First-principles data

Calculations on Mg₂InPO₂ in #139 with PBE yield a ΔHf of -1.55 eV/atom.
With LDA, we obtain for Ba₂SnZrO₆ in #123 (remark: doubtful: it includes the strain energy of another functional's geometry) a ΔHf of -3.14 eV/atom.
Calculations on Pt₅NiGe₃Si in #38 with PBEsol yield a ΔHf of -0.50 eV/atom.
With MACE-MPA-0+D3(BJ) (machine-learned potential), we obtain for Ge₅SiN₈ in #166 a ΔHf of -0.31 eV/atom.
Calculations on CrMoC₂ in #123 with LAK (remark: doubtful: it includes the strain energy of another functional's geometry) yield a ΔHf of 0.15 eV/atom.
Calculations on monoclinic WO₃ in #14 with PBEsol yield a ΔHf of -2.21 eV/atom. In experiments on it, the formation enthalpy is -200.84 kcal/mol (298 K, yellow form).
With MACE-MPA-0 (machine-learned potential), we obtain for Ge3C in P-4m2 (remark: doubtful: it relaxed to a cell whose proportions differ from the given one's by over 8%) a ΔHf of 0.42 eV/atom.
With PBE, we obtain for Ti₃W₂Si₃ in #193 a ΔHf of -0.58 eV/atom.
With PBEsol, we obtain for rutile-type BeF₂ in #136 (remark: doubtful: it includes the strain energy of another functional's geometry) a ΔHf of -3.01 eV/atom. In the lab, BeF2 (phase not stated) shows a formation enthalpy of -1026.8 kJ/mol, or -3.5474 eV/atom (298 K).
Calculations on Y3ScO6 in P3m1 with r2SCAN (remark: doubtful: it includes the strain energy of another functional's geometry) yield a ΔHf of -3.82 eV/atom.
With PET-MAD-S 1.6 (machine-learned potential), we obtain for GeScInTe₄ in #66 a ΔHf of -0.57 eV/atom.
Calculations on Sr₂NbSnO₆ in #123 with r2SCAN (remark: doubtful: it includes the strain energy of another functional's geometry) yield a ΔHf of -2.71 eV/atom.
With PBE+U, we obtain for KEuCo₄P₄ in #65 a ΔHf of -0.72 eV/atom.
With PBE+D3, we obtain for hexagonal La₂O₃ (remark: doubtful: it includes the strain energy of another functional's geometry) a ΔHf of -3.38 eV/atom. Experimentally, it has a formation enthalpy of -1793.7 kJ/mol (A-type hexagonal).
Calculations on YBAlN3 in P21 with PBE yield a ΔHf of -1.20 eV/atom.
With PBEsol, we obtain for ZrNbCN in #123 a ΔHf of -1.25 eV/atom.
With r2SCAN+D3(BJ), we obtain for CsKF₂ in #123 a ΔHf of -2.87 eV/atom.
Calculations on cubic K₃ScF₆ with LDA (remark: doubtful: it includes the strain energy of another functional's geometry) yield a ΔHf of -3.46 eV/atom.
Calculations on CdZn₃Te₄ in #8 with PBEsol yield a ΔHf of -0.38 eV/atom.
Calculations on RbOs₂O₆ in #227 with MACE-MPA-0 (machine-learned potential) yield a ΔHf of -1.37 eV/atom.
With r2SCAN+rVV10, we obtain for SnIn₂Te₄ in #166 (remark: doubtful: it includes the strain energy of another functional's geometry) a ΔHf of -0.34 eV/atom.
With PBE, we obtain for LuScAl₂O₆ in #14 a ΔHf of -3.05 eV/atom.
With MACE-MPA-0 (machine-learned potential), we obtain for Ti₃NiSi₄ in #6 a ΔHf of -0.58 eV/atom.
Calculations on EuMgF4 in Cmcm with PBE+U yield a ΔHf of -3.95 eV/atom.
With MS2, we obtain for AlIn₃P₄ in #215 a ΔHf of -0.37 eV/atom.
With MACE-MPA-0 (machine-learned potential), we obtain for Pb₂Sn₂S₂TeSe in #25 a ΔHf of -0.43 eV/atom.
With PBE, we obtain for CaNbO2S in P4/mmm (remark: doubtful: it includes the strain energy of another functional's geometry) a ΔHf of -2.21 eV/atom.
With PET-MAD-S 1.6 (machine-learned potential), we obtain for ZnSnN2 in R3m a ΔHf of -0.02 eV/atom.
With PET-OMat-S (machine-learned potential), we obtain for Sr₂Pt₅Cd₅ in #187 a ΔHf of -0.47 eV/atom.
Calculations on BaCaTi₂O₆ in #8 with PBEsol (remark: doubtful: it relaxed to a cell whose proportions differ from the given one's by over 8%) yield a ΔHf of -3.21 eV/atom.
Calculations on Sn₃Mo₃C₄Ge₂ in #156 with LDA (remark: doubtful: it includes the strain energy of another functional's geometry) yield a ΔHf of 0.57 eV/atom.
Calculations on Sr2ZrTiO6 in P4mm with PBEsol yield a ΔHf of -3.32 eV/atom.